Calculations on Tc incorporated on the Al sublattice in wurtzite AlN (charge +2, spin 1, about C3v symmetry, nucleus: Al with 4 N at 1.86 to 1.96 Å, 3.18 Å from the atom with the most spin, mean of 6 alike) with PBEsol on HSE06 geometries yield a ²⁷Al CQ of 7.79 MHz and an atomic spin population (Voronoi partitioning) of 0.011 electrons.